Calculated properties

According to LDA, the (110) cubic Pd-Ag-Sn compound Pd2AgSn surface (space group Fm-3m) (thickness t = 4.5 Å) has a mean density of states in a window of roughly ±0.2 eV centred on E_F of 0.451 states/eV per atom.
According to PBEsol, monoclinic Y-Pt-In compound YPt2In (space group P2_1/m) (remark: doubtful) has a mean density of states in a window of roughly ±0.2 eV centred on E_F of 0.516 states/eV per atom.